Within r2SCAN, Sc4NiAl (F-43m) is found to have a g(E_F) of 0.82 per eV per atom.
Within r2SCAN, tetragonal InAu2MgBa (I-4m2) is found to have a g(E_F) of 0.55 per eV per atom.
La3Y (C2/m) was studied in r2SCAN, where its g(E_F) equals 1.31 per eV per atom.
Within r2SCAN, monoclinic Rh2Sc6O (P21/c) is found to have a g(E_F) of 0.72 per eV per atom.
orthorhombic ZnIr2Zr2 (Immm) was studied in r2SCAN, where its g(E_F) equals 0.84 per eV per atom.
tetragonal CoLaSb2 (P4/nmm) was studied in r2SCAN, where its g(E_F) equals 0.42 per eV per atom.
Within r2SCAN, tetragonal ScMg2CBi (P4/mmm) is found to have a g(E_F) of 0.092 per eV per atom.
Within r2SCAN, V6Cr5Fe (Immm) is found to have a g(E_F) of 0.74 per eV per atom.
orthorhombic Bi3Te (Pmmn) was studied in r2SCAN+rVV10, where its g(E_F) equals 0.67 per eV per atom.
Within r2SCAN, hexagonal Al3Ir2NiTi3 (P-62m) is found to have a g(E_F) of 0.18 per eV per atom.
monoclinic Cr4CuO12 (C2) was studied in r2SCAN+U, where its g(E_F) equals 0.038 per eV per atom.
CaIrZnGa (Cmc21) was studied in r2SCAN, where its g(E_F) equals 0.51 per eV per atom.
rhombohedral Zr3Hf2P2Te4 (R-3m) was studied in r2SCAN+rVV10, where its g(E_F) equals 0.25 per eV per atom.
monoclinic Al2Sr3Ge4 (C2/m) was studied in r2SCAN, where its g(E_F) equals 0.019 per eV per atom.
NiPtAu (I4mm) was studied in r2SCAN, where its g(E_F) equals 0.77 per eV per atom.
Ta4Nb3Mo (P4/mmm) was studied in r2SCAN, where its g(E_F) equals 1.20 per eV per atom.